Task: estimate the HSE06 result for hexagonal Ag$_5$Pt (10$\bar{1}$0) (space group P$\bar{6}$2m, No. 189) (d$_{slab}$ = 17.0 Å).
Answer: work function 4.04 eV

Task: estimate the r2SCAN result for orthorhombic Co$_5$Cr (010) (space group Amm2, No. 38) (d$_{slab}$ = 6.1 Å) (remark: doubtful: it includes the strain energy of another functional's geometry).
Answer: surface energy 2.60 J/m2

Q: What does AM05 give for a neutral Sc vacancy (13-fold site) in Sc9Al3N2 (space group P-3m1) (28-atom cell)?
A: The density of states within about 0.4 eV of the Fermi level is 0.730 states/eV per atom.

Task: estimate the PBEsol result for neutral Sc$_{Rh}$ in cubic MgPtRhSc (space group F$\bar{4}$3m, No. 216) (32 atoms per supercell).
Answer: density of states within about 0.4 eV of the Fermi level 0.429 states/eV per atom

Task: estimate the HSE06 result for neutral V$_{In}$ in monoclinic InMg$_7$ (space group C2/m, No. 12) (32 atoms per supercell).
Answer: density of states within about 0.4 eV of the Fermi level 0.377 states/eV per atom

Task: estimate the PBEsol result for the (110) surface of CrCuAl (space group P4/nmm) (8.3 Å film).
Answer: work function 4.90 eV

Task: estimate the r2SCAN+D3(BJ)-ATM result for orthorhombic Bi$_2$CaNbO$_8$ (space group Cmmm, No. 65).
Answer: formation energy -1.96 eV/atom

Q: What does LDA give for a 2D form of rhombohedral OTl$_2$ (space group R$\bar{3}$m, No. 166) (4 layers thick)?
A: The cleavage energy is 0.34 J/m2.

Task: estimate the r2SCAN result for a neutral Se vacancy (site 2 of 3) in MgZn7S5Se3 (space group P3m1) (48-atom cell).
Answer: mean outward shift of the defect site's first shell of neighbours -0.378 Å and largest shift of a host atom 0.430 Å

Task: estimate the r2SCAN+SOC result for the (10-10) surface of Y3PtPd2In3 (space group P-62m) (13.1 Å film) (remark: doubtful: it includes the strain energy of another functional's geometry).
Answer: surface energy 1.34 J/m2

Q: What does HSE06 give for tetragonal InPt$_4$ (space group I4/m, No. 87)?
A: The calculated band gap is 0.00 eV.

Task: estimate the rVV10 result for orthorhombic Bi$_2$OS$_2$ (space group Cmme, No. 67).
Answer: lattice constant a 5.662 Å, lattice constant b 5.678 Å and lattice constant c 14.16 Å

Q: What does LAK give for orthorhombic Cs$_2$PdSb$_2$ (010) (space group Cmcm, No. 63) (d$_{slab}$ = 22.6 Å)?
A: The calculated band gap is 0.97 eV.

Task: estimate the HISS result for monoclinic Au$_{10}$NbV (space group C2/m, No. 12) (remark: not the ground state).
Answer: calculated band gap 0.00 eV

Task: estimate the r2SCAN+rVV10 result for V substituting for Cr in ScCrO4 (space group Cmcm) (1 in 6) (remark: doubtful: it includes the strain energy of another functional's geometry).
Answer: substitution energy -2.77 eV

Q: What does r2SCAN give for neutral V$_{Ag}$ in tetragonal AgIr$_3$Sc$_4$ (space group P4/mmm, No. 123) (vs. pure elements, 32 atoms/cell)?
A: The formation energy is 1.11 eV.

Task: estimate the r2SCAN result for trigonal Al$_3$Hf$_3$IrSi$_2$ (space group P31m, No. 157).
Answer: lattice constant a 6.563 Å and lattice constant c 3.971 Å

Q: What does r2SCAN+D3(BJ) give for ZrHf2S6 (space group P-31m)?
A: The volume is 22.4 Å³/atom.

Q: What does MVS give for Fe$_{Al}$ in tetragonal AlNiRh$_2$ (space group P4/mmm, No. 123) (substituted fraction x = 1/8)?
A: The density of states within about 0.4 eV of the Fermi level is 1.030 states/eV per atom, the spin polarisation near the Fermi level is -50.47 %, the net spin moment of the cell is 18.32 μB and the largest spin moment on one atom is 3.405 μB.

Q: What does r2SCAN give for the (010) surface of Ga5PAs2Sb2 (space group Cm) (4.1 Å film)?
A: The ionization potential is 5.36 eV.

Q: What does r2SCAN give for tetragonal Pt$_5$Ru (space group P4/mmm, No. 123)?
A: The volume is 15.0 Å³/atom.

Task: estimate the r2SCAN+SOC result for trigonal AsBaSb (11$\bar{2}$0) (space group P3m1, No. 156) (d$_{slab}$ = 7.2 Å).
Answer: calculated band gap 0.00 eV

Q: What does rigid-ion Morse (force field) give for the (001) surface of Ca2MgO3 (space group Immm) (4.9 Å film)?
A: The surface energy is 1.53 J/m2.

Q: What does HSE06 give for hexagonal Bi$_2$GaHf$_3$Zr$_3$ (10$\bar{1}$0) (space group P$\bar{6}$2m, No. 189) (d$_{slab}$ = 13.2 Å)?
A: The work function is 3.56 eV.

Q: What does SCAN+rVV10 give for Hf substituting for Bi in Na2InBiI6 (space group R3) (1 in 4) (remark: doubtful: it includes the strain energy of another functional's geometry)?
A: The substitution energy is -1.27 eV.

Q: What does PBEsol give for neutral V$_{Si}$ (site 1 of 2) in orthorhombic ordered Sn$_{0.5}$Si$_{1.5}$GeC (space group Fmm2, No. 42) (vs. pure elements, 32 atoms/cell)?
A: The formation energy is 0.92 eV.

Q: What does PBEsol give for orthorhombic Ir$_2$Te$_2$Y$_7$ (space group Imm2, No. 44)?
A: The calculated band gap is 0.00 eV.

Q: What does LDA give for tetragonal AgMgRbTe$_2$ (100) (space group I$\bar{4}$m2, No. 119) (d$_{slab}$ = 13.4 Å)?
A: The ionization potential is 4.59 eV.

Task: estimate the HISS result for tetragonal LiNa$_2$PSe$_4$ (100) (space group I$\bar{4}$, No. 82) (d$_{slab}$ = 14.2 Å).
Answer: electron affinity 3.65 eV

Task: estimate the MACE-MPA-0 (machine-learned potential) result for the (111) surface of L12 AgCu3 (space group Pm-3m) (6.4 Å film).
Answer: surface energy 0.98 J/m2

Task: estimate the r2SCAN result for neutral H$_{i}$ in trigonal CoSn$_2$Ta$_6$ (space group P31m, No. 157) (27 atoms per supercell).
Answer: density of states within about 0.4 eV of the Fermi level 0.559 states/eV per atom

Task: estimate the LDA result for tetragonal ordered Hg$_{0.5}$Zn$_{0.5}$Te (110) (space group I$\bar{4}$2d, No. 122) (d$_{slab}$ = 6.7 Å).
Answer: ionization potential 5.26 eV